* beryllium indium aluminum sulfide (Be<sub>4</sub>In<sub>3</sub>Al<sub>5</sub>S<sub>16</sub>) (No. 81): a fit to the RPA's screening (on r2SCAN's bands) inverse screening radius 1.25 Å⁻¹
* TiNbCo<sub>4</sub>Al<sub>2</sub> intermetallic (No. 166): DFT (r2SCAN) formation enthalpy -0.5 eV atom⁻¹
* silver iron palladium fluoride (AgFePdF<sub>6</sub>) (No. 149): r2SCAN+U (remark: the magnetic order is undecided) net magnetization 0.0 μB/atom
* YMnCo<sub>4</sub> intermetallic (No. 194): DFT (r2SCAN) maximum on-site magnetic moment 3.27 μB, magnetisation μ<sub>0M</sub> 1.30 T, absolute spin polarisation at the Fermi level 47 %, energy of the lowest non-ferromagnetic order relative to the ferromagnetic state 163 meV per magnetic atom
* KMoS2 (P-1): hybrid DFT (HSE06) computed E<sub>g</sub>^dir 1.32 eV
* NaGe<sub>2</sub>N<sub>3</sub> (No. 44): DFT (r2SCAN) net magnetization 0.0 μB/atom
* lead copper oxide (PbCuO<sub>2</sub>) (No. 74): r2SCAN+rVV10 maximum altermagnetic spin splitting 0.22 eV, average altermagnetic (AM) splitting of opposite-spin bands 0.040 eV, energy gain of the most stable altermagnetic configuration over the lowest non-altermagnetic one 14.2 meV per magnetic atom
* K2Cu2TiSe4 (P42/mcm): DFT-PBE computed E<sub>g</sub>^dir 1.38 eV
* ruthenium boride (Ru<sub>7</sub>B<sub>3</sub>) (No. 186): DFT (r2SCAN) density ρ 10.84 g cm⁻³, decomposition energy (negative if stable) 72 meV atom⁻¹, cohesive energy (E<sub>coh</sub>) 6.41 eV atom⁻¹, density of states at the Fermi energy 0.81 per eV per atom [experimental value: density 10.789 g/cm³ (X-ray)]
* manganese iron selenide (MnFe<sub>2</sub>Se<sub>4</sub>) (No. 82): DFT (r2SCAN) formation enthalpy -0.5 eV atom⁻¹
* potassium palladium telluride (K<sub>2</sub>PdTe<sub>2</sub>) (No. 71): r2SCAN+rVV10 mean atomic volume 32 Å^3/atom
* lithium nickel copper silicide (Li<sub>3</sub>Ni<sub>2</sub>CuSi<sub>2</sub>) (No. 115): DFT (r2SCAN) density ρ 4.81 g cm⁻³, decomposition energy (negative if stable) 50 meV atom⁻¹, cohesive energy (E<sub>coh</sub>) 3.74 eV atom⁻¹, density of states at the Fermi energy 0.36 per eV per atom